First-principles data

OS2Y2 [P21/c], interstitial Y (Y_i) by r2SCAN with HSE06 band edges (remark: further charges may be stable) -> ε(+3/+2) − Ev 1.77 eV, Ec − ε(+3/+2) 1.81 eV, ε(+2/+1) − Ev 2.59 eV, Ec − ε(+2/+1) 0.99 eV, ε(+1/0) − Ev 2.95 eV, Ec − ε(+1/0) 0.63 eV
wurtz-kesterite Li2Se4SnZn, Se vacancy (VSe), 2a position with (x, y, z) = (0.87, 0.35, 0.75) by DD-RSH-CAM (remark: further charges may be stable) -> ε(+2/+1) − Ev 1.17 eV, Ec − ε(+2/+1) 2.08 eV, ε(+1/0) − Ev 1.30 eV, Ec − ε(+1/0) 1.95 eV
AlO9V3 [C2/c], F replacing O (F_O), 8f site, fractional coordinates 0.17, 0.04, 0.85 by r2SCAN with HSE06 band edges (remark: further charges may be stable) -> ε(+1/0) − Ev 2.78 eV, Ec − ε(+1/0) 1.12 eV
β-GaS, S vacancy (VS) by HSE06 -> ε(0/−1) − Ev 1.76 eV, Ec − ε(0/−1) 0.64 eV, ε(−1/−2) − Ev 2.20 eV, Ec − ε(−1/−2) 0.20 eV
GeO8Sn3 [Immm], antisite Ge on the Sn sublattice (GeSn), Wyckoff 4f, x = 0.25, y = 0.5, z = 0 by DD-RSH-CAM -> ε(+2/+1) − Ev 1.24 eV, Ec − ε(+2/+1) 2.97 eV, ε(+1/0) − Ev 1.66 eV, Ec − ε(+1/0) 2.55 eV
La3AlO6 [Cmc21], N on O's site, site 4a at 0 0.45 0.69 by HSE06 (remark: further charges may be stable) -> ε(+3/+2) − Ev 1.34 eV, Ec − ε(+3/+2) 4.46 eV, ε(+2/+1) − Ev 1.69 eV, Ec − ε(+2/+1) 4.10 eV, ε(+1/0) − Ev 1.83 eV, Ec − ε(+1/0) 3.97 eV
Ba3BrInSe4 [I4/mcm], N replacing Se (NSe) by DD-RSH-CAM -> ε(0/−1) − Ev 1.87 eV, Ec − ε(0/−1) 1.86 eV
BeCd3S4 [I-42m], N replacing S (NS) by HSE06 -> ε(+2/+1) − Ev 0.22 eV, Ec − ε(+2/+1) 2.48 eV, ε(+1/−1) − Ev 1.01 eV, Ec − ε(+1/−1) 1.70 eV
baddeleyite-type HfO2, In-Mg pair (InHf–MgHf) by HSE06 (remark: the host may rearrange around In_Hf–Mg_Hf(+2); the host may rearrange around In_Hf–Mg_Hf(+1)) -> ε(+2/+1) − Ev 0.27 eV, Ec − ε(+2/+1) 5.42 eV
In2SSe2 [I41md], antisite Se on the In sublattice (SeIn) by r2SCAN+rVV10 with HSE06 band edges (remark: further charges may be stable) -> ε(+1/0) − Ev 0.69 eV, Ec − ε(+1/0) 1.66 eV, ε(0/−1) − Ev 1.11 eV, Ec − ε(0/−1) 1.24 eV, ε(−1/−3) − Ev 1.75 eV, Ec − ε(−1/−3) 0.60 eV
Na3NdSc2Te6 [C2/m], F replacing Te (FTe), Wyckoff position 8j (0.25, 0.18, 0.27) by r2SCAN+rVV10 with HSE06 band edges (remark: 4f levels left out) -> ε(+1/0) − Ev 1.49 eV, Ec − ε(+1/0) 0.03 eV
4H-CSi, Al-Be pair (AlSi–BeSi) by r²SCAN (remark: Al_Si–Be_Si(+1) may not be converged; at or just beyond a band edge in HSE06) -> ε(+1/0) − Ev -0.03 eV